{"formula": "a-InGaZnO4 (cooling rate 3 K/ps)", "case": "In atom (with a share of the trapped electrons; neighbours O at 2.16, 2.26 and 2.43 Å; nearest metal Zn at 2.92 Å; 3.52 Å from the defect) at interstitial H (charge -1; as a hydroxyl; nearest metals Ga at 2.4 Å, In at 2.7 Å, Ga at 2.7 Å, In at 2.9 Å and Ga at 3.2 Å)", "xc": "HSE06 ΔSCF on r²SCAN geometries", "remark": "not checked against measurements; a learned potential made the glass; it may ionize in a larger cell; metals trap two of the electrons, and in HSE06 such forms are almost never as stable as charge +1; without the cell's charged background, about 0.2 eV higher per unit of positive charge", "In 3d BE shift vs. mean In BE of the defect-free film [eV]": -0.56}